| Compound | System | Functional | Remark | Defect level (0/-1) above E_V of 4H-SiC [eV] | 0/-1 defect level measured down from the conduction-band bottom of 4H-SiC [eV] | Thermodynamic transition level ε(0/-1) relative to the valence band maximum of amorphous SiO2 [eV] | (0/-1) charge transition level below the CBM of amorphous SiO2 [eV] | Defect level (-1/-2) above E_V of 4H-SiC [eV] | -1/-2 defect level measured down from the conduction-band bottom of 4H-SiC [eV] |
|---|---|---|---|---|---|---|---|---|---|
| a C vacancy near the interface of nitrided SiO2 on the polar faces of 4H-SiC | 3.8 Å into the 4H-SiC from interface 1, the Si face, (0001), of 4H-SiC against nitrided SiO2, at a site bonded to 4 Si | HSE06 | one site in one model; a metastable level; this method missed its lab check | 2.67 | 0.46 | 5.19 | 2.29 | 2.49 | 0.64 |